Compound  Space group  Theory  E_rel (reference: Pmm2 ordering, 29% unlike pairs) [meV atom⁻¹]
In4NP2As  #5  GFN1-xTB (tight binding)  -0.846